| compound | space group | system | theory | remark | atomic spin population (Voronoi partitioning) [electrons] |
|---|---|---|---|---|---|
| diamond cubic Si | Fd-3m | Al on Si's site next to interstitial O, charge 0, spin 1/2, about Cs symmetry, nucleus: Si with 4 Si at 2.31 to 2.36 Å, 2.31 Å from the atom with the most spin | r²SCAN on HSE06 geometries | this charge is never the stable one; probably depends on the cell's size; sensitive to the k-mesh | 0.030 |